DFT results

Task: estimate the r2SCAN-D4//ωB97X-D3(BJ) result for the gas-phase dissociative ionization e⁻ + AlBr3(NCMe) → AlBr2(NCMe) + Br⁺ + 2 e⁻ (NCMe: acetonitrile) (remark: not checked against measurements).
Answer: thermochemical threshold at 0 K 16.24 eV

Q: What does PBE0-D3(BJ)//ωB97X-D3(BJ) give for the gas-phase dissociative ionization e⁻ + AlMe2 → AlMe + CH3⁺ + 2 e⁻ (remark: not checked against measurements)?
A: The thermochemical threshold at 0 K is 11.97 eV.

Task: estimate the r2SCAN-D4//ωB97X-D3(BJ) result for the gas-phase dissociative ionization e⁻ + RuCl3 → RuCl2 + Cl⁺ + 2 e⁻ (remark: not checked against measurements).
Answer: thermochemical threshold at 0 K 15.82 eV

Task: estimate the B2GP-PLYP-D3(BJ)//ωB97X-D3(BJ) result for the gas-phase dissociative ionization e⁻ + Si(vinyl)Cl → Si(vinyl)⁺ + Cl + 2 e⁻ (remark: not checked against measurements).
Answer: thermochemical threshold at 0 K 11.24 eV